DFT results

ZnGaAlHfN₄ (No. 82), temperature: 300 | r2SCAN | κ_L along the highest-κ direction at room temperature (r2SCAN, BTE) 31.92 W/(m·K) | Tr(κ_L)/3 of the isotopically pure material at room temperature (BTE, r2SCAN functional) 32.01 W/(m·K) | Γ_4ph/Γ_total of heat-carrying phonons at room temperature (r2SCAN, BTE) 2.3 % | MFP below which phonons contribute 50% of κ_lat at room temperature (r²SCAN, BTE) 191.8 nm | a-axis lattice thermal conductivity at room temperature (r2SCAN, phonon BTE) 31.92 W/(m·K) | r2SCAN lattice thermal conductivity κ_L in the b direction at room temperature from the phonon Boltzmann equation 31.92 W/(m·K)